Q: What does LDA give for RuCoNi3Al5 in Amm2 (remark: doubtful: it includes the strain energy of another functional's geometry)?
A: The E_f is -0.7 eV per atom.